Calculated properties

At the r2SCAN+U level, CrLiCs₂F₆ (Fm3̄m, No. 225) (remark: the magnetic order is undecided) shows a maximum local moment m_max of 2.43 Bohr magnetons, a magnetisation μ0M of 0.22 T and an energy of the lowest non-ferromagnetic order relative to the ferromagnetic state of -0.1 meV per magnetic atom.

According to DFT-PBE, Sc₂GdO₄ (Cmcm, No. 63) has a maximum local moment m_max of 6.67 Bohr magnetons, a magnetisation μ0M of 0.00 T, a spin polarization ratio at the Fermi energy (absolute value) of 0.0 % and an energy of the lowest non-ferromagnetic order relative to the ferromagnetic state of -5 meV per magnetic atom.